Computed values

intermetallic TaMn (Pm3̄m, cubic) | PBEsol | bulk elastic modulus: 260 GPa